4H-SiC, substitutional Sc impurity at the Si site paired with interstitial F, 4H structure, charge state -2, at the silicon site coordinated by 4 carbon atoms at 1.88 to 1.89 Å by DFT-r2SCAN → average Bader charge of 2 C atoms 1.9 Å from the defect center -2.59 e, average Bader charge of 2 Si atoms 2.2 Å from the defect center 2.75 e, net Bader charge of one carbon atom located 2.4 Å from the centre of the defect -2.67 e, average Bader charge of 2 Si atoms 2.6 Å from the defect center 2.71 e, average Bader charge of 2 C atoms 2.8 Å from the defect center -2.66 e, net Bader charge of one carbon atom located 3.1 Å from the centre of the defect -2.65 e
bare monoclinic HfO2(-111), C atom (in C11H10Co2O5; bonded to 2 C and 2 Co) of the adsorbed product of the step CCTBA → CO* + C11H10Co2O5* (CCTBA dissociates at its Co-C bond), coverage 0.76 per nm² by r²SCAN on r²SCAN+rVV10 geometries (remark: the product may have lower forms) → Bader atomic charge q(C) in the electronic ground state -0.20 e, C Bader charge (core-hole state, incl. hole charge) -1.17 e, ΔN_Bader of the adsorbate (core-hole state minus ground state, overestimates charge transfer) 0.18
Ru(0001)-(1×1)-H with H in all fcc hollows, C atom (bonded to H and C, and to 2 Ru of the surface) of intact adsorbed C2H2, areal coverage of 0.99 per square nanometer by r²SCAN on r²SCAN+rVV10 geometries (remark: at best metastable, as a reacted form is lower; a bond of the surface opens) → Bader atomic charge q(C) in the electronic ground state -0.18 e, C Bader charge (core-hole state, incl. hole charge) -1.13 e, ΔN_Bader of the adsorbate (core-hole state minus ground state, overestimates charge transfer) 0.96
bare monoclinic ZrO2(-111), C atom (bonded to 3 H and N; C-N 1.46 Å) of intact adsorbed Zr(NMe2)4, coverage 0.75 per nm² by r²SCAN on r²SCAN+rVV10 geometries (remark: at best metastable, as a reacted form is lower) → Bader atomic charge q(C) in the electronic ground state 0.30 e, C Bader charge (core-hole state, incl. hole charge) -0.78 e, ΔN_Bader of the adsorbate (core-hole state minus ground state, overestimates charge transfer) 0.17
β-Si3N4(0001) (6.0 OH/nm², 6.0 NH/nm²), C atom (bonded to 2 H, C and Al; C-C 1.53 Å, C-Al 2.00 Å) of intact adsorbed AlEt3, areal coverage of 0.67 per square nanometer by r²SCAN on r²SCAN+rVV10 geometries (remark: the surface is metastable, as it has a lower form) → Bader atomic charge q(C) in the electronic ground state -0.52 e, C Bader charge (core-hole state, incl. hole charge) -1.27 e, ΔN_Bader of the adsorbate (core-hole state minus ground state, overestimates charge transfer) 0.08
hydroxylated α-Al2O3(0001) termination with 15.3 μ-OH/nm², C atom (in a molecule with no bond to the surface; bonded to 2 H and 2 C; one of 2 alike) of intact adsorbed BuNH2, areal coverage of 0.73 per square nanometer by r²SCAN on r²SCAN+rVV10 geometries → Bader atomic charge q(C) in the electronic ground state 0.02 e, C Bader charge (core-hole state, incl. hole charge) -1.07 e, ΔN_Bader of the adsorbate (core-hole state minus ground state, overestimates charge transfer) 0.06, highest minus lowest initial-state C 1s core-level shift (CLS) among like atoms 0.06 eV
bare Ir(111) slab, C atom (in CO; bonded to O, and to Ir of the surface) of the adsorbed product of the step W(CO)6 → W(CO)5* + CO*, areal coverage of 0.98 per square nanometer by r²SCAN on r²SCAN+rVV10 geometries (remark: the product may have lower forms) → Bader atomic charge q(C) in the electronic ground state 1.00 e, C Bader charge (core-hole state, incl. hole charge) 0.30 e, ΔN_Bader of the adsorbate (core-hole state minus ground state, overestimates charge transfer) 1.13